optB88-vdW//rev-vdW-DF2 predicts that NH<sub>3</sub>* → NH<sub>2</sub>* + H* on Mo(321) precovered with 6.3 I/nm² (1.11 nm² of surface per periodic cell) (remark: not checked against measurements) has a reaction energy at infinite separation of the adsorbed species of -0.64 eV.
hybrid DFT (HSE06) gives migration of the Be<sub>Zn</sub>–Vac<sub>Zn</sub> pair in ZnO (path: the lowest for long-range travel, charge -2) (remark: a rival form or path lies close; not checked against measurements) a lowest principal value of the elastic dipole difference, saddle point minus orientation-averaged ground state (positive = expansive) of 6.1 eV, an intermediate principal component of the activation elastic dipole, saddle point minus orientation-averaged ground state (positive if it expands the crystal) of 7.3 eV and a highest principal value of the activation elastic dipole tensor (saddle point minus orientation-averaged ground state, positive for expansion) of 9.6 eV.